Task: estimate the HSE06 result for Ni2AgCuIn2 (space group P3m1) (-3% biaxial strain in the (11-20) plane).
Answer: volume 14.8 Å³/atom